Computed values

Within RPBE on r²SCAN geometries, interstitial Re in amorphous TaB2 (relaxed from the largest voids, mean over sites) (remark: the same calculation in r2SCAN missed its lab check; a learned potential made the glass; the glass settled further at some sites; other atoms move most in some hops; single hops understate the barrier to diffusion) is found to have a minimum single-hop barrier of 2.58 eV and an E_sol at the saddle point of the easiest hop, referenced to bulk Re of 2.80 eV.